Relaxed structures from a DFT study of Fe on B's site at the B core of the 30° Shockley partial in BAs (F-43m)

They can include metastable forms and reference structures, such as a clean host or a free molecule. Learned potentials proposed many of the starting structures, and made any amorphous part.

The defect in the perfect supercell (As288B287Fe, charge -2, net moment 1 μB), relaxed in r2SCAN:
576
Lattice="17.5808 -16.5754 0 17.5808 16.5754 0 0 0 13.5337" pbc="T T T"
B 17.577 -16.573 0.001
As 17.579 -14.502 0
B 19.531 -13.811 0
As 13.673 -11.739 0.001
As 19.534 -11.739 0
B 15.626 -11.048 0
B 21.485 -11.049 -0.001
As 9.766 -8.977 0
As 15.626 -8.977 0
As 21.488 -8.975 0
B 11.719 -8.286 0
B 17.579 -8.287 -0.001
As 11.719 -6.214 0
As 17.58 -6.216 -0.001
As 23.439 -6.209 0.004
B 7.812 -5.523 0
B 13.672 -5.524 0
B 19.532 -5.526 -0.001
As 7.812 -3.451 0
As 13.674 -3.453 0
As 19.537 -3.453 -0.001
B 3.903 -2.762 0.001
B 9.766 -2.761 0
B 15.628 -2.764 0
As 3.904 -0.69 0
As 9.767 -0.689 0
As 15.629 -0.693 0
As 21.491 -0.691 0
As 27.345 -0.691 0.004
As 33.205 -0.688 -0.001
B 5.857 0.001 0
B 11.721 0.001 -0.001
B 17.583 -0.001 0
B 23.444 0.001 -0.001
As 5.858 2.072 -0.001
As 11.722 2.073 -0.001
As 17.583 2.071 0
As 23.443 2.072 0
As 29.3 2.072 0.001
B 7.812 2.763 0
B 13.679 2.757 0.002
B 19.536 2.763 0
B 25.395 2.767 0.001
B 31.253 2.766 0
As 13.678 4.826 0.004
As 19.536 4.835 0.001
As 25.394 4.837 0.001
B 15.631 5.525 0.001
B 21.489 5.527 0.001
B 27.347 5.528 0.001
As 9.749 7.593 0.023
As 15.637 7.599 0.005
As 21.488 7.599 0.001
B 11.771 8.289 0.044
B 17.588 8.287 0.005
B 23.441 8.29 0.001
As 11.758 10.359 0.016
As 17.581 10.361 0.004
As 23.44 10.362 0.001
B 13.683 11.051 0.009
B 19.534 11.05 0.003
As 19.531 13.123 0.001
B 15.618 13.815 0.002
B 16.601 -13.812 1.692
As 16.602 -11.741 1.692
As 22.466 -11.737 1.69
B 12.696 -11.048 1.692
B 18.555 -11.05 1.692
As 12.696 -8.977 1.692
As 18.555 -8.978 1.692
As 24.417 -8.971 1.69
B 8.79 -8.285 1.692
B 14.649 -8.287 1.691
B 20.506 -8.287 1.691
B 26.368 -8.27 1.697
As 8.789 -6.214 1.692
As 14.649 -6.215 1.691
As 20.505 -6.214 1.695
As 26.376 -6.203 1.673
B 10.742 -5.523 1.692
B 16.602 -5.526 1.691
B 22.452 -5.527 1.691
B 28.333 -5.524 1.678
As 4.881 -3.451 1.692
As 10.743 -3.452 1.691
As 16.605 -3.455 1.691
As 22.468 -3.453 1.691
As 28.319 -3.45 1.674
B 6.835 -2.761 1.692
B 12.697 -2.762 1.691
B 18.558 -2.764 1.691
B 24.423 -2.76 1.684
B 30.275 -2.767 1.687
As 0.974 -0.69 1.692
As 6.835 -0.689 1.692
As 12.698 -0.691 1.691
As 18.56 -0.692 1.691
As 24.421 -0.688 1.692
As 30.274 -0.694 1.689
B 2.927 0.001 1.692
B 8.789 0.001 1.692
B 14.653 -0.004 1.692
B 20.513 0 1.691
B 26.372 0.013 1.691
B 32.227 0 1.692
As 2.929 2.074 1.692
As 8.79 2.072 1.691
As 14.654 2.067 1.693
As 20.513 2.072 1.692
As 26.369 2.078 1.696
As 32.229 2.071 1.692
B 4.882 2.765 1.691
B 10.744 2.761 1.693
B 16.607 2.761 1.692
B 22.466 2.764 1.692
B 28.324 2.766 1.692
As 10.747 4.833 1.69
As 16.606 4.834 1.692
As 22.465 4.836 1.692
As 28.324 4.836 1.693
B 6.839 5.53 1.69
B 12.708 5.505 1.704
B 18.56 5.525 1.693
B 24.418 5.529 1.692
As 12.702 7.57 1.701
As 18.562 7.598 1.695
As 24.417 7.6 1.692
B 14.653 8.286 1.695
B 20.514 8.289 1.694
As 14.658 10.362 1.693
As 20.511 10.361 1.694
B 16.611 11.048 1.702
B 22.464 11.052 1.693
As 16.6 13.122 1.692
B 18.554 13.813 1.694
As 17.578 -14.503 3.384
B 19.532 -13.812 3.383
As 13.672 -11.741 3.384
As 19.534 -11.74 3.383
B 15.625 -11.05 3.384
B 21.487 -11.048 3.382
As 9.766 -8.976 3.384
As 15.625 -8.978 3.383
As 21.486 -8.976 3.383
B 11.719 -8.286 3.384
B 17.577 -8.288 3.383
B 23.439 -8.286 3.382
As 11.719 -6.215 3.383
As 17.576 -6.216 3.385
As 23.442 -6.213 3.379
B 7.813 -5.523 3.384
B 13.671 -5.525 3.383
B 19.527 -5.526 3.384
B 25.401 -5.526 3.373
As 7.813 -3.451 3.384
As 13.674 -3.454 3.383
As 19.535 -3.454 3.383
As 25.398 -3.451 3.378
As 31.25 -3.454 3.382
B 3.905 -2.761 3.385
B 9.766 -2.761 3.384
B 15.628 -2.766 3.382
B 21.49 -2.763 3.382
B 27.355 -2.763 3.377
As 3.905 -0.689 3.384
As 9.767 -0.69 3.383
As 15.63 -0.696 3.383
As 21.49 -0.691 3.383
As 27.346 -0.69 3.382
As 33.204 -0.692 3.384
B 5.859 0.002 3.384
B 11.721 -0.001 3.384
B 17.583 -0.002 3.383
B 23.443 0.002 3.383
B 29.301 -0.001 3.383
As 5.86 2.074 3.383
As 11.722 2.07 3.384
As 17.583 2.07 3.383
As 23.442 2.074 3.385
As 29.299 2.071 3.384
B 7.814 2.765 3.383
B 13.68 2.752 3.389
B 19.537 2.762 3.384
B 25.394 2.77 3.386
B 31.252 2.763 3.384
As 7.815 4.838 3.382
As 13.679 4.821 3.389
As 19.536 4.834 3.384
As 25.393 4.839 3.386
B 9.768 5.529 3.38
B 15.63 5.523 3.385
B 21.489 5.527 3.384
B 27.347 5.528 3.384
As 9.767 7.604 3.381
As 15.629 7.597 3.385
As 21.49 7.599 3.385
B 11.724 8.287 3.382
B 17.584 8.287 3.387
B 23.442 8.291 3.384
As 11.715 10.363 3.378
As 17.585 10.36 3.389
As 23.441 10.362 3.384
B 13.672 11.048 3.383
B 19.537 11.05 3.389
As 19.532 13.123 3.385
B 15.624 13.811 3.385
B 17.577 16.575 3.384
B 16.601 -13.813 5.076
As 16.602 -11.741 5.075
As 22.464 -11.739 5.074
B 12.695 -11.049 5.076
B 18.555 -11.05 5.075
As 12.695 -8.978 5.075
As 18.555 -8.978 5.074
As 24.417 -8.974 5.073
B 8.79 -8.285 5.076
B 14.647 -8.287 5.075
B 20.507 -8.287 5.074
As 8.79 -6.214 5.076
As 14.647 -6.216 5.075
As 20.509 -6.215 5.074
As 26.372 -6.212 5.073
B 10.743 -5.524 5.075
B 16.598 -5.527 5.074
B 22.465 -5.526 5.073
B 28.331 -5.53 5.079
As 4.882 -3.451 5.076
As 10.743 -3.453 5.075
As 16.604 -3.455 5.075
As 22.467 -3.453 5.074
As 28.322 -3.455 5.077
B 6.836 -2.761 5.076
B 12.697 -2.764 5.075
B 18.557 -2.764 5.074
B 24.423 -2.764 5.074
B 30.277 -2.766 5.077
As 0.973 -0.691 5.076
As 6.836 -0.689 5.075
As 12.699 -0.693 5.074
As 18.559 -0.692 5.075
As 24.42 -0.69 5.075
As 30.275 -0.693 5.077
B 2.927 0.001 5.076
B 8.79 0.001 5.075
B 14.655 -0.009 5.075
B 20.513 0 5.075
B 26.374 0.002 5.076
B 32.228 -0.002 5.077
As 2.929 2.073 5.075
As 8.79 2.074 5.074
As 14.656 2.059 5.075
As 20.513 2.072 5.075
As 26.37 2.074 5.076
As 32.229 2.071 5.076
B 4.882 2.764 5.075
B 10.745 2.763 5.074
B 16.607 2.759 5.075
B 22.465 2.765 5.075
B 28.324 2.764 5.076
As 10.744 4.837 5.073
As 16.607 4.833 5.076
As 22.465 4.837 5.076
As 28.323 4.835 5.076
B 6.837 5.528 5.074
B 12.701 5.522 5.075
B 18.56 5.524 5.076
B 24.417 5.532 5.076
As 12.696 7.599 5.076
As 18.56 7.597 5.077
As 24.418 7.601 5.076
B 8.792 8.289 5.072
B 14.651 8.287 5.077
B 20.513 8.289 5.077
As 14.645 10.36 5.079
As 20.514 10.361 5.078
B 16.602 11.049 5.078
B 22.466 11.052 5.077
As 16.6 13.121 5.077
B 18.554 13.812 5.077
As 17.578 -14.504 6.768
B 19.531 -13.812 6.767
As 13.672 -11.741 6.767
As 19.533 -11.74 6.767
B 15.624 -11.05 6.767
B 21.486 -11.049 6.766
As 9.766 -8.976 6.767
As 15.625 -8.978 6.766
As 21.485 -8.976 6.765
B 11.719 -8.286 6.767
B 17.577 -8.288 6.766
B 23.436 -8.286 6.764
As 11.719 -6.214 6.767
As 17.576 -6.216 6.764
As 23.439 -6.213 6.767
B 7.813 -5.523 6.768
B 13.671 -5.525 6.767
B 19.526 -5.526 6.763
B 25.397 -5.526 6.77
As 7.813 -3.452 6.767
As 13.674 -3.454 6.767
As 19.535 -3.454 6.765
As 25.397 -3.451 6.77
As 31.249 -3.455 6.774
B 3.904 -2.761 6.768
B 9.766 -2.762 6.767
B 15.628 -2.766 6.767
B 21.489 -2.763 6.767
B 27.353 -2.764 6.775
As 3.905 -0.69 6.767
As 9.767 -0.69 6.766
As 15.63 -0.696 6.767
As 21.49 -0.691 6.766
As 27.346 -0.69 6.77
As 33.204 -0.692 6.769
B 5.858 0.002 6.767
B 11.721 -0.002 6.765
B 17.583 -0.002 6.767
B 23.443 0.003 6.767
B 29.3 -0.001 6.77
As 5.859 2.074 6.767
As 11.722 2.069 6.764
As 17.584 2.07 6.767
As 23.442 2.074 6.766
As 29.299 2.071 6.768
B 7.813 2.764 6.766
B 13.68 2.751 6.761
B 19.537 2.762 6.767
B 25.394 2.771 6.766
B 31.252 2.763 6.768
As 7.814 4.837 6.766
As 13.68 4.819 6.76
As 19.536 4.834 6.768
As 25.393 4.84 6.766
B 9.768 5.528 6.766
B 15.63 5.522 6.766
B 21.489 5.527 6.768
B 27.347 5.528 6.767
As 9.765 7.602 6.762
As 15.627 7.597 6.769
As 21.49 7.599 6.768
B 11.722 8.284 6.771
B 17.583 8.287 6.767
B 23.442 8.291 6.768
As 11.713 10.361 6.781
As 17.581 10.36 6.768
As 23.442 10.362 6.768
B 13.67 11.047 6.776
B 19.535 11.05 6.767
As 19.532 13.123 6.768
B 15.623 13.81 6.77
B 17.577 16.575 6.768
B 26.363 -8.274 8.443
B 12.707 5.499 8.445
As 12.703 7.561 8.45
B 16.6 -13.812 8.459
As 16.602 -11.741 8.459
As 22.465 -11.739 8.458
B 12.696 -11.048 8.459
B 18.554 -11.05 8.458
As 12.696 -8.977 8.459
As 18.555 -8.978 8.457
As 24.413 -8.973 8.456
B 8.79 -8.285 8.459
B 14.649 -8.287 8.459
B 20.506 -8.287 8.457
As 8.79 -6.214 8.459
As 14.649 -6.215 8.459
As 20.503 -6.214 8.452
As 26.367 -6.206 8.47
B 10.742 -5.523 8.459
B 16.602 -5.526 8.458
B 22.448 -5.527 8.455
B 28.321 -5.524 8.48
As 4.881 -3.452 8.46
As 10.743 -3.452 8.459
As 16.605 -3.455 8.458
As 22.467 -3.453 8.458
As 28.316 -3.449 8.481
B 6.835 -2.761 8.459
B 12.697 -2.762 8.459
B 18.558 -2.764 8.458
B 24.421 -2.759 8.464
B 30.273 -2.768 8.467
As 0.973 -0.691 8.46
As 6.835 -0.69 8.459
As 12.698 -0.691 8.458
As 18.56 -0.692 8.458
As 24.42 -0.687 8.457
As 30.273 -0.694 8.464
B 2.927 0 8.459
B 8.789 0 8.458
B 14.653 -0.004 8.457
B 20.513 0 8.459
B 26.372 0.014 8.46
B 32.227 -0.001 8.461
As 2.928 2.073 8.459
As 8.79 2.071 8.457
As 14.654 2.066 8.457
As 20.513 2.071 8.459
As 26.369 2.079 8.455
As 32.228 2.071 8.46
B 4.881 2.764 8.458
B 10.744 2.759 8.455
B 16.607 2.761 8.458
B 22.466 2.764 8.459
B 28.324 2.766 8.46
As 10.746 4.829 8.455
As 16.606 4.833 8.459
As 22.465 4.836 8.459
As 28.324 4.836 8.459
B 6.838 5.529 8.458
B 18.56 5.525 8.459
B 24.418 5.529 8.459
As 18.562 7.598 8.458
As 24.418 7.6 8.459
B 14.651 8.284 8.46
B 20.514 8.289 8.458
As 14.648 10.36 8.469
As 20.511 10.361 8.46
B 16.604 11.047 8.458
B 22.463 11.052 8.459
As 16.598 13.121 8.463
B 18.552 13.812 8.46
As 19.533 -11.74 10.15
B 21.485 -11.049 10.15
As 21.487 -8.976 10.148
B 23.436 -8.285 10.15
As 17.58 -6.216 10.15
As 23.433 -6.209 10.14
B 19.532 -5.526 10.149
As 19.537 -3.454 10.15
As 15.629 -0.693 10.15
As 27.344 -0.689 10.148
B 11.721 0.001 10.15
As 11.722 2.072 10.149
B 7.811 2.762 10.148
B 13.68 2.755 10.148
As 13.679 4.824 10.146
B 9.769 5.519 10.148
As 9.739 7.586 10.116
As 15.637 7.598 10.149
B 11.762 8.268 10.103
B 17.588 8.287 10.148
As 11.75 10.328 10.125
As 17.579 -14.502 10.151
B 19.531 -13.812 10.15
As 13.673 -11.739 10.15
B 15.626 -11.048 10.15
As 9.766 -8.977 10.151
As 15.626 -8.977 10.15
B 11.719 -8.286 10.151
B 17.579 -8.287 10.15
As 11.719 -6.214 10.151
B 7.812 -5.523 10.151
B 13.673 -5.524 10.15
B 25.372 -5.524 10.153
As 7.812 -3.451 10.151
As 13.674 -3.453 10.15
As 25.407 -3.449 10.151
As 31.241 -3.448 10.169
B 3.903 -2.762 10.151
B 9.766 -2.761 10.15
B 15.628 -2.764 10.15
B 21.49 -2.763 10.15
B 27.364 -2.745 10.186
As 3.903 -0.691 10.151
As 9.767 -0.689 10.15
As 21.491 -0.691 10.15
As 33.204 -0.689 10.155
B 5.857 0 10.15
B 17.583 -0.001 10.15
B 23.444 0.001 10.151
B 29.298 0.003 10.155
B 35.157 0.001 10.151
As 5.857 2.071 10.15
As 17.583 2.071 10.15
As 23.443 2.072 10.151
As 29.3 2.072 10.151
B 19.536 2.762 10.15
B 25.395 2.767 10.151
B 31.253 2.766 10.152
As 7.811 4.832 10.151
As 19.536 4.835 10.151
As 25.394 4.837 10.151
B 15.631 5.524 10.151
B 21.489 5.527 10.151
B 27.347 5.528 10.151
As 21.488 7.598 10.151
B 23.441 8.29 10.151
As 17.58 10.36 10.152
As 23.44 10.362 10.151
B 13.672 11.051 10.161
B 19.533 11.05 10.151
As 19.53 13.123 10.152
B 15.616 13.813 10.153
B 16.604 -13.805 11.843
As 16.605 -11.737 11.842
As 22.458 -11.75 11.841
B 12.696 -11.048 11.842
B 18.557 -11.047 11.842
As 12.696 -8.977 11.842
As 18.558 -8.976 11.841
As 24.409 -8.994 11.841
B 8.79 -8.285 11.843
B 14.649 -8.287 11.842
B 20.51 -8.285 11.841
B 26.308 -8.264 11.831
As 8.789 -6.214 11.842
As 14.65 -6.215 11.842
As 20.513 -6.213 11.841
As 26.345 -6.181 11.829
B 10.742 -5.523 11.842
B 16.603 -5.526 11.842
B 22.464 -5.525 11.841
As 4.881 -3.451 11.843
As 10.743 -3.452 11.842
As 16.605 -3.454 11.842
As 22.47 -3.453 11.841
As 28.326 -3.544 11.842
B 6.835 -2.761 11.842
B 12.697 -2.762 11.842
B 18.559 -2.764 11.842
B 24.424 -2.764 11.841
B 30.24 -2.741 11.845
As 0.972 -0.692 11.843
As 6.835 -0.689 11.842
As 12.698 -0.69 11.842
As 18.56 -0.692 11.842
As 24.422 -0.692 11.842
As 30.282 -0.688 11.844
B 2.924 -0.002 11.843
B 8.79 0.003 11.842
B 14.653 -0.003 11.842
B 20.513 0 11.842
B 26.375 0.004 11.843
B 32.229 0.015 11.843
As 2.925 2.068 11.842
As 8.791 2.075 11.841
As 14.653 2.067 11.842
As 20.513 2.072 11.842
As 26.371 2.072 11.843
As 32.235 2.079 11.843
B 4.875 2.757 11.842
B 10.746 2.768 11.841
B 16.607 2.761 11.842
B 22.466 2.764 11.842
B 28.324 2.765 11.843
As 10.749 4.841 11.839
As 16.606 4.834 11.843
As 22.465 4.836 11.843
As 28.324 4.835 11.843
B 6.822 5.513 11.841
B 12.707 5.511 11.841
B 18.56 5.525 11.843
B 24.418 5.528 11.843
As 12.758 7.575 11.846
As 18.56 7.598 11.843
As 24.417 7.599 11.843
B 14.68 8.296 11.843
B 20.512 8.289 11.843
Fe 10.769 9.103 11.831
As 14.65 10.365 11.849
As 20.51 10.361 11.844
B 16.602 11.049 11.845
B 22.463 11.052 11.843
As 16.597 13.123 11.844
B 18.551 13.812 11.843
B 23.437 -8.284 13.531
B 25.382 -5.524 13.521
As 25.409 -3.45 13.53
As 31.245 -3.448 13.522
B 21.49 -2.763 13.532
B 27.366 -2.747 13.501
B 29.299 0.004 13.532
As 7.814 4.835 13.53
B 9.772 5.524 13.527
